HSE06 run on Ta6Nb (#12) (remark: doubtful: it includes the strain energy of another functional's geometry) finished: ΔHf = 0.0 eV/atom
r2SCAN run on Ba6Zn6Ge3SnSi2 (#189) finished: ΔHf = -0.6 eV/atom